With PBEsol, we obtain for KBaLaWO6 (space group F-43m) (remark: without LO-TO splitting) an ω_max(Γ) of 854 1/cm. Calculations on Al3 Pd1 Sr1 (space group I4mm, tetragonal) (+3.38% shear strain between [001] and [110]) with vdW-DF3-opt1 yield a density of states within about 0.2 eV of the Fermi energy of 0.458 states/eV per atom, a total energy per atom referenced to zero strain of 2.841 meV per atom and a shear stress component of 1.329 GPa. With HSE06, we obtain for Na2 Pt1 Se2 (space group Cmc2_1, orthorhombic) (-1.2% uniaxial strain along [010]) a distance from platinum to the furthest atom in its first coordination sphere of 2.474 Å and a mean strain normal to the load axis of 0.382 %. With BEEF-vdW, we obtain for Al2 B6 Mg1 (space group R-3m, rhombohedral) a density of states within about 0.4 eV of the Fermi energy of 0.104 states/eV per atom and an AlB2–MgB2 mixing energy (P6/mmm endmembers as reference) of -32.59 meV per atom.